Compound  Symmetry  Method  Result
La3CoCu2  Pnma  r2SCAN  net magnetization 0.00 μB/atom
LiY2Ir  Fm-3m  r2SCAN  formation energy -0.59 eV/atom
Ti3Ni2Zn3  P-62m  r2SCAN  Ti 3d electron count per atom (filled states) 3.1; band center ε_3d − EF of occupied Ti states -1.98 eV; Ni 3d electron count per atom (filled states) 8.8; band center ε_3d − EF of occupied Ni states -2.79 eV; Zn 3d electron count per atom (filled states) 9.9; band center ε_3d − EF of occupied Zn states -7.32 eV
V2PTe2  R-3m  r²SCAN+rVV10  ⟨q_Bader⟩(V) 1.18 e; ⟨q_Bader⟩(P) -1.40 e; ⟨q_Bader⟩(Te) -0.48 e